DFT results

| formula | space group | method | remark | result |
|---|---|---|---|---|
| In2OsZr6 | P-62m, #189 | r2SCAN | the magnetic order is undecided | max. atomic moment 0.06 μB; spontaneous magnetization 0.04 T; abs((N_↑ − N_↓)/(N_↑ + N_↓)) at EF 7 %; energy gain of the FM state over the most stable alternative spin configuration 1 meV per magnetic atom |
| UCs2Cl6 | P-3m1, #164 | r2SCAN+rVV10 | the magnetic order is undecided | max. atomic moment 1.87 μB; spontaneous magnetization 0.08 T; energy gain of the FM state over the most stable alternative spin configuration 0.0 meV per magnetic atom |
| IrCa2H6 | Fm-3m, #225 | HSE06 | - | max. atomic moment 0.07 μB; spontaneous magnetization 0.04 T |
| Ti3O5 | Immm, #71 | r2SCAN+rVV10 | - | max. atomic moment 0.36 μB; spontaneous magnetization 0.00 T; abs((N_↑ − N_↓)/(N_↑ + N_↓)) at EF 0.0 %; energy gain of the FM state over the most stable alternative spin configuration -12.1 meV per magnetic atom |